Calculated properties

| compound | symmetry | method | NN H–O separation [Å] | NN H–C separation [Å] | NN C–O separation [Å] | NN N–C separation [Å] | shortest C–C distance [Å] | NN Co–O separation [Å] |
|---|---|---|---|---|---|---|---|---|
| triclinic C₇H₉CoNO₇ | #2 | r²SCAN+U+rVV10 | 0.98 | 1.08 | 1.26 | 1.33 | 1.38 | 2.03 |